Computed values

- C6H18CoHgN4S5Sb2 [P-1, triclinic]: r2SCAN+rVV10 formation enthalpy -0.22 eV atom⁻¹
- Tl4TeSe [P21/m, monoclinic]: r2SCAN+rVV10 formation enthalpy -0.36 eV atom⁻¹
- Hg2CrPaO6 (mercury chromium protactinium oxide) [R-3, rhombohedral]: r2SCAN+U formation enthalpy -2.10 eV atom⁻¹
- MgPdCuIn [F-43m]: r2SCAN meta-GGA formation enthalpy -0.40 eV atom⁻¹
- SrGa2I8 [C2/m]: r2SCAN+rVV10 formation enthalpy -0.91 eV atom⁻¹
- Hf3NbFe2 intermetallic [P4/mmm, tetragonal]: r2SCAN meta-GGA formation enthalpy -0.04 eV atom⁻¹
- Mg2As2O5 [P-1, triclinic]: r2SCAN meta-GGA formation enthalpy -2.09 eV atom⁻¹
- Sc2IO6 [P42/mnm, tetragonal]: r2SCAN meta-GGA formation enthalpy -2.20 eV atom⁻¹
- La5YMg2 intermetallic [I4/mmm, tetragonal]: r2SCAN meta-GGA formation enthalpy 0.01 eV atom⁻¹
- Co3Rh4O12 (cobalt rhodium oxide) [Im-3, cubic]: r2SCAN+U formation enthalpy -1.03 eV atom⁻¹
- La2CuSb4 (lanthanum copper antimonide) [P-4m2, tetragonal]: r2SCAN+rVV10 formation enthalpy -0.93 eV atom⁻¹
- TiSnSe2 (titanium tin selenide) [R-3m, rhombohedral]: r2SCAN meta-GGA formation enthalpy -0.90 eV atom⁻¹
- BaCaMnTe3 (barium calcium manganese telluride) [Pnma, orthorhombic]: r2SCAN+rVV10 formation enthalpy -1.48 eV atom⁻¹
- HfFe2B2 (hafnium iron boride) [I4/mmm, tetragonal]: r2SCAN meta-GGA formation enthalpy -0.57 eV atom⁻¹
- Mn3Zn2Ga2 intermetallic [C2/m, monoclinic]: r2SCAN meta-GGA formation enthalpy -0.11 eV atom⁻¹
- IrPtSn4 intermetallic [P4/mmm, tetragonal]: r2SCAN meta-GGA formation enthalpy -0.39 eV atom⁻¹
- YPd6Au2 [P42/mnm]: r2SCAN meta-GGA formation enthalpy -0.46 eV atom⁻¹
- C2H2BrN3 [Pbca, orthorhombic]: r2SCAN+rVV10 formation enthalpy 0.05 eV atom⁻¹
- Pd5Sb2 [P63cm]: r2SCAN meta-GGA formation enthalpy -0.45 eV atom⁻¹
- Ba5(AsO4)3S [P21/m, monoclinic]: r2SCAN meta-GGA formation enthalpy -2.41 eV atom⁻¹
- Pd8GaAs2 (palladium gallium arsenide) [Immm, orthorhombic]: r2SCAN meta-GGA formation enthalpy -0.40 eV atom⁻¹
- TiNiAs2 (titanium nickel arsenide) [Pnma, orthorhombic]: r2SCAN meta-GGA formation enthalpy -0.65 eV atom⁻¹
- LaZrSb [I4/mmm]: r2SCAN+rVV10 formation enthalpy -0.96 eV atom⁻¹
- C6H8N2 [P21/c, monoclinic]: r2SCAN+rVV10 formation enthalpy -0.06 eV atom⁻¹
- K2SrZn3F12 [R-3m]: r2SCAN meta-GGA formation enthalpy -2.70 eV atom⁻¹
- KAlP4O12 [C2/m, monoclinic]: r2SCAN meta-GGA formation enthalpy -2.53 eV atom⁻¹
- W7Mo intermetallic [R-3m, rhombohedral]: r2SCAN meta-GGA formation enthalpy 0.00 eV atom⁻¹
- HfSb (hafnium antimonide) [P213, cubic]: r2SCAN meta-GGA formation enthalpy -0.61 eV atom⁻¹
- Y2Ga3Al3(BO3)8 [P1, triclinic]: r2SCAN meta-GGA formation enthalpy -2.84 eV atom⁻¹
- Cs2SrU2S7 (cesium strontium uranium sulfide) [I4/mmm, tetragonal]: r2SCAN+rVV10 formation enthalpy -1.74 eV atom⁻¹
- scandium monotelluride (ScTe) [P-6m2, hexagonal]: r2SCAN+rVV10 formation enthalpy -1.30 eV atom⁻¹
- La2Mn3FeSi4 [P-4m2]: r2SCAN meta-GGA formation enthalpy -0.59 eV atom⁻¹